| compound | theory | remark | result | measured |
|---|---|---|---|---|
| R-3m NaScO2 (10-14)/Fd-3m Ge (100) heterojunction | r2SCAN+rVV10 with HSE06 band edges | - | barrier height for holes going from NaScO2 to Ge -3.21 eV; barrier height for electrons going from Ge to NaScO2 1.91 eV | - |
| C2/c SrSiO3(100) on C2/m Ca3V2O8(100), fit 2 | r2SCAN+rVV10 with HSE06 band edges | - | barrier height for holes going from SrSiO3 to Ca3V2O8 -0.598 eV; barrier height for electrons going from Ca3V2O8 to SrSiO3 0.857 eV | - |
| P-4m2 Ga2AsP (001) [zincblende (100)]/P-43m Cu3TaS4 (100) heterojunction, coincidence cell 3 | r2SCAN+rVV10 with HSE06 band edges | - | barrier height for holes going from Ga2AsP to Cu3TaS4 1.65 eV; barrier height for electrons going from Cu3TaS4 to Ga2AsP 0.565 eV | - |
| P6_3mc AlN (11-20)/P-3m1 CaCd2P2 (0001) heterojunction | r2SCAN+rVV10 with HSE06 band edges | - | barrier height for holes going from AlN to CaCd2P2 -2.00 eV; barrier height for electrons going from CaCd2P2 to AlN 2.03 eV | - |
| P4_32_12 Cu2S (100)/Fm-3m CeO2 (110) heterojunction | r2SCAN+rVV10 with HSE06 band edges | - | barrier height for holes going from Cu2S to CeO2 2.10 eV; barrier height for electrons going from CeO2 to Cu2S -0.0587 eV | - |
| P4/nmm BiOBr (001)/P4/nmm BiOCl (001) heterojunction | r2SCAN+rVV10 with HSE06 band edges | - | barrier height for holes going from BiOBr to BiOCl 0.375 eV; barrier height for electrons going from BiOCl to BiOBr -0.194 eV | - |
| P4_2/mnm GeO2 (100)/P4/nmm PrOI (001) heterojunction | r2SCAN+rVV10 with HSE06 band edges | 4f levels left out | barrier height for holes going from GeO2 to PrOI -2.67 eV; barrier height for electrons going from PrOI to GeO2 -3.25 eV | - |
| P-3m1 ZrS2 (0001)/I-42d CuGaS2 (101) heterojunction | r2SCAN+rVV10 with HSE06 band edges | - | barrier height for holes going from ZrS2 to CuGaS2 -0.747 eV; barrier height for electrons going from CuGaS2 to ZrS2 -1.26 eV | - |
| P2_1 HfZrO4 (001) [ferroelectric hafnia (100)]/I-4 ZnGa2S4 (100) heterojunction | r2SCAN+rVV10 with HSE06 band edges | - | barrier height for holes going from HfZrO4 to ZnGa2S4 -1.77 eV; barrier height for electrons going from ZnGa2S4 to HfZrO4 0.380 eV | - |
| P-3m1 CaI2(0001) on Fm-3m Mg2Si(111) | r2SCAN+rVV10 with HSE06 band edges | - | barrier height for holes going from CaI2 to Mg2Si -3.76 eV; barrier height for electrons going from Mg2Si to CaI2 -0.0191 eV | - |
| Amm2 BaTiO3 (100)/Fd-3m Ge (100) heterojunction | r2SCAN+rVV10 with HSE06 band edges | - | barrier height for holes going from BaTiO3 to Ge -3.21 eV; barrier height for electrons going from Ge to BaTiO3 -0.363 eV | the interface of Ge with BaTiO3: conduction band offset = 0.1 eV (in size, approximate; epitaxial a-axis film on Ge with half-monolayer Sr template) |
| Pnma Ca3SiO (100)/F-43m GaAs (110) heterojunction | r2SCAN+rVV10 with HSE06 band edges | - | barrier height for holes going from Ca3SiO to GaAs 0.206 eV; barrier height for electrons going from GaAs to Ca3SiO -0.546 eV | - |
| I-42d CaGeN2 (001)/Fm-3m NaCl (100) heterojunction | r2SCAN+rVV10 with HSE06 band edges | - | barrier height for holes going from CaGeN2 to NaCl 2.57 eV; barrier height for electrons going from NaCl to CaGeN2 -0.104 eV | - |
| P63mc BeO(0001)B on P3221 SiO2(10-10), fit 4 | r2SCAN+rVV10 with HSE06 band edges | - | barrier height for holes going from BeO to SiO2 1.38 eV; barrier height for electrons going from SiO2 to BeO 3.11 eV | - |
| P-3m1 La2O3(01-11) on P-1 HfZrO4(001) [baddeleyite (001)] | r2SCAN+rVV10 with HSE06 band edges | - | barrier height for holes going from La2O3 to HfZrO4 0.765 eV; barrier height for electrons going from HfZrO4 to La2O3 0.671 eV | - |
| P-4m2 AlInP2(112) [zincblende (110)] on F-43m AlP(110) | r2SCAN+rVV10 with HSE06 band edges | - | barrier height for holes going from AlInP2 to AlP 0.495 eV; barrier height for electrons going from AlP to AlInP2 0.417 eV | - |
| P3_221 SiO2 (10-11)/Fm-3m CsF (110) heterojunction, coincidence cell 2 | r2SCAN+rVV10 with HSE06 band edges | - | barrier height for holes going from SiO2 to CsF -1.15 eV; barrier height for electrons going from CsF to SiO2 -0.636 eV | - |
| P-3m1 BaMg2As2 (0001)/P-3m1 CaCd2P2 (0001) heterojunction | r2SCAN+rVV10 with HSE06 band edges | - | barrier height for holes going from BaMg2As2 to CaCd2P2 -0.113 eV; barrier height for electrons going from CaCd2P2 to BaMg2As2 -0.158 eV | - |
| F-43m BeTe(110) on R-3m CdCN2(11-20) | r2SCAN+rVV10 with HSE06 band edges | - | barrier height for holes going from BeTe to CdCN2 1.65 eV; barrier height for electrons going from CdCN2 to BeTe 0.441 eV | - |
| F-43m SiGe (110)/F-43m ScNiBi (110) heterojunction | r2SCAN+rVV10 with HSE06 band edges | - | barrier height for holes going from SiGe to ScNiBi -0.118 eV; barrier height for electrons going from ScNiBi to SiGe 0.685 eV | - |
| P2_12_12_1 KAs (001)/Fm-3m Rb2PtCl6 (110) heterojunction | r2SCAN+rVV10 with HSE06 band edges | - | barrier height for holes going from KAs to Rb2PtCl6 2.28 eV; barrier height for electrons going from Rb2PtCl6 to KAs 0.612 eV | - |
| F-43m AlP (110)/C2/c YNbO4 (010) heterojunction | r2SCAN+rVV10 with HSE06 band edges | - | barrier height for holes going from AlP to YNbO4 3.45 eV; barrier height for electrons going from YNbO4 to AlP 0.535 eV | - |
| P-4m2 CdZnTe2 (100) [zincblende (110)]/Cmc2_1 Bi2SiO5 (110) heterojunction | r2SCAN+rVV10 with HSE06 band edges | - | barrier height for holes going from CdZnTe2 to Bi2SiO5 1.64 eV; barrier height for electrons going from Bi2SiO5 to CdZnTe2 -0.565 eV | - |
| P42/mnm FeF2(101) on C2/c CaAl4O7(100) | r2SCAN+rVV10 with HSE06 band edges | - | barrier height for holes going from FeF2 to CaAl4O7 2.22 eV; barrier height for electrons going from CaAl4O7 to FeF2 0.0526 eV | - |